Computed values

With HSE06 hybrid DFT, we obtain for KSrAs (P4/nmm) a calculated smallest valence-to-conduction band gap at the same k-point of 1.626 eV, a m$_h$* (harmonic average over directions) of 0.907 m_e and a median of the optical transition energies of 4.166 eV.
Calculations on Ta$_2$FeSi$_2$ (P4/mbm) (at 8 GPa) with r2SCAN meta-GGA yield a relative volume change of -3.191 %.
With PET-OMat-S (machine-learned potential), we obtain for Hf$_2$PtSi$_2$ (Immm) a bulk modulus B$_0$ of 162 GPa.
Calculations on Ni$_2$AuZn (I4/mmm) with HSE06 hybrid DFT yield a calculated electronic band gap of 0.0 eV.
Calculations on PtNi$_2$Pb$_4$ (R-3m) with DFT (PBEsol) yield a cell volume per atom of 21 A^3/atom.
With MS-PBEl, we obtain for HfCrNb2C4 (C2/m) (spins ferromagnetic) (remark: doubtful: it includes the strain energy of another functional's geometry) an E$_{form}$ of -0.4 eV/atom.
With r2SCAN meta-GGA, we obtain for ScBN2 (R3m) a CBM effective mass of 1.39 m_e.
Calculations on ScPbIO$_6$ (P312) with MS-B86bl yield an E$_{form}$ of -1.3 eV/atom.
When P (black phosphorus, Cmce) at ambient pressure is measured, the hole mass is 0.427 m_e (single crystal, cyclotron mass, field perpendicular to ab plane, 1.3-3.2 meV, cyclotron resonance). Calculations on phosphorus (P) (R-3m) (at 4 GPa) with rVV10 (remark: doubtful) yield a m$_h$* (harmonic average over directions) of 1.378 m_e.
Calculations on Mg$_3$PN$_3$ (P6$_3$/mmc) (on the lattice of Mg3BN3) with r2SCAN meta-GGA yield a c$_{44}$ of 95.33 GPa, a VRH Poisson's ratio of 0.330, a longitudinal acoustic velocity (polycrystalline average) of 8.293 km/s, an aggregate shear-wave velocity V$_S$ of 4.175 km/s and a Θ$_D$ (elastic) of 603.5 K.
Calculations on URuAl5 (P4/mmm) with HSEsol (remark: not the ground state) yield a calculated electronic band gap of 0.0 eV.
With PET-OMat-S (machine-learned potential), we obtain for Mg$_6$Cd$_2$Zn$_4$Te$_3$S$_9$ (Pm) a cell volume per atom of 25 A^3/atom.
Calculations on HfZrPdS$_6$ (P1) with rev-vdW-DF2 yield a calculated electronic band gap of 0.6 eV.
Calculations on K$_4$Na$_2$SbBi (P-6m2) with mTASK yield a CBM effective mass of 0.30 m_e.
Calculations on niobium diarsenide (NbAs$_2$) (C2/m) with SOGGA yield an E$_{form}$ of -0.6 eV/atom.
With r2SCAN meta-GGA, we obtain for Co2Pt2Ni3 (R-3m) a total magnetic moment per atom of 1.0 μB/atom.
With MS0, we obtain for Y$_3$Zn$_4$Al$_2$ (C2/m) an electronic density of states near the Fermi level (within about 0.2 eV) of 0.598 states/eV per atom.
With r2SCAN meta-GGA, we obtain for In2AlB2N5 (Cm) a calculated electronic band gap of 1.5 eV.
Calculations on AgCu$_7$ (P-6m2) with SevenNet-0 (machine-learned potential) yield an E$_{form}$ of 0.2 eV/atom.
With r2SCAN meta-GGA, we obtain for Fe$_3$CoS$_6$ (R-3) an electronic density of states near the Fermi level (within about 0.2 eV) of 0.421 states/eV per atom, a spin polarisation in the vicinity of the Fermi level of -66.28 % and a largest local spin magnetic moment μ$_{spin}$ of 1.153 μB.
With r2SCAN meta-GGA, we obtain for MgAl$_2$Se$_2$Te$_2$ (C2) a bulk modulus B$_0$ of 35 GPa.
Calculations on Mg$_2$AlSi$_2$ (Immm) (+1.6% uniaxial strain along [010]) with r²SCAN+D3(BJ) yield a calculated electronic band gap of 0.0 eV.
Calculations on C$_4$MnNO$_5$ (C2/c) with HSE06+D3(BJ) yield a calculated smallest valence-to-conduction band gap at the same k-point of 3.644 eV.
With r2SCAN meta-GGA, we obtain for Y$_2$Mn$_2$Ga$_2$B (C2/m) a cell volume per atom of 17 A^3/atom.
With MACE-MPA-0 (machine-learned potential), we obtain for CuZnO$_2$ (Pmmn) (remark: without LO-TO splitting) a highest optical phonon frequency at Γ of 420 cm^-1.
With DFT (PBEsol), we obtain for CuInW$_2$S$_8$ (C2/c) (remark: doubtful) a m$_h$* (harmonic average over directions) of 0.420 m_e.
Calculations on PtPdHgIn (Pmmm) (at 16 GPa) with rSCAN yield an electronic density of states near the Fermi level (within about 0.2 eV) of 0.389 states/eV per atom and a mean carrier speed at the Fermi energy of 7.382 10⁵ m/s.
Calculations on MgZn2HgTe4 (I-4) with DFT (PBEsol) yield a cell volume per atom of 31 A^3/atom.
Calculations on gadolinium orthogallate (GdGaO$_3$) (Pm-3m) with mBEEF yield an E$_{form}$ of -2.7 eV/atom.
Calculations on Pt16BiAs (C2/m) with HSE06 hybrid DFT yield an E$_{form}$ of -0.1 eV/atom.
Calculations on TiV3In2Ge2 (P3m1) with MVS yield an electronic density of states near the Fermi level (within about 0.2 eV) of 0.811 states/eV per atom.
With DFT (PBEsol), we obtain for CoAlGe (Pnma) an E$_{form}$ of -0.4 eV/atom.